compound; space group; case; method; remark; result
BaPtF (barium platinum fluoride); No. 166; -; BLYP; doubtful; hole effective mass (harmonic mean over directions) 4.325 m₀
Nb2V4N3 (niobium vanadium nitride); No. 5; -; optB88-vdW; -; mean density of states in a window of roughly ±0.4 eV centred on EF 0.612 states/eV per atom
rhombohedral BS; -; -; rev-vdW-DF2; -; "lowest zone-center optical phonon frequency (negative if imaginary) 203.6 cm-1; average lattice thermal conductivity at 300 K 137.3 W/(m·K); κph(300 K) perpendicular to the c axis 203.1 W/(m·K); lattice thermal conductivity parallel to c (300 K) 5.791 W/(m·K); orientation-averaged phonon thermal conductivity at 300 K for isotopically pure material 152.3 W/(m·K)"
Na2BiH (sodium bismuth hydride); No. 107; -; mTASK; -; hole effective mass (harmonic mean over directions) 0.648 m₀
rhombohedral perovskite GaLaO3; -; -2% uniaxial strain along [0001]; PBEsol; -; "lowest zone-center optical phonon frequency (negative if imaginary) 60.15 cm-1; average lattice thermal conductivity at 300 K 3.964 W/(m·K); κph(300 K) perpendicular to the c axis 3.678 W/(m·K); lattice thermal conductivity parallel to c (300 K) 4.535 W/(m·K); orientation-averaged phonon thermal conductivity at 300 K for isotopically pure material 3.971 W/(m·K)"
TiCoMo; Imma; -; HSE06; -; volume per atom 14.2 Å³/atom
Co4P4SeS3; No. 146; -1.2% biaxial strain in the (10-10) plane; DSH; -; calculated band gap 2.13 eV
MgCaAsBr; No. 129; -; r²SCAN; -; hole effective mass (harmonic mean over directions) 0.943 m₀
FeAgNi intermetallic; No. 107; on the lattice of FeRhNi; LDA; -; calculated band gap 0.00 eV
Ba2LaNbO6; C2/m; -2% uniaxial strain along [100]; r²SCAN; -; lowest zone-center optical phonon frequency (negative if imaginary) 65.39 cm-1
SrAg4In intermetallic; No. 216; on the lattice of SrPt4In; r2SCAN-L; -; calculated band gap 0.00 eV
VCo intermetallic; No. 221; -; TPSS; -; magnetization M 0.98 μ_B/atom